## rock-salt magnesium sulfide (space group Fm-3m, cubic), +2% biaxial strain in the (001) plane, other dimensions held
B3LYP results
calculated electronic band gap: 4.03 eV

## Cd6ZnSTe6 (space group Cm, monoclinic), +1% biaxial strain in the (100) plane, other dimensions held
PBEsol results
hole effective mass (harmonic mean over directions): 0.141 m0
elastic strain energy: 1.603 meV per atom
mean biaxial stress (tension positive): 0.983 GPa

## Hg3ZnSSe3 (space group R3m, rhombohedral)
PET-OMat-S (machine-learned potential) results
G_Hill: 16.80 GPa
Young's modulus (Voigt–Reuss–Hill average): 44.87 GPa
elastic stiffness constant C11: 73.82 GPa
elastic stiffness constant C12: 35.00 GPa
elastic stiffness constant C13: 28.23 GPa
elastic stiffness constant C33: 79.02 GPa

## K2TaSbO6 (space group P4/mmm, tetragonal)
r²SCAN results
formation energy from the elements: -2.32 eV atom⁻¹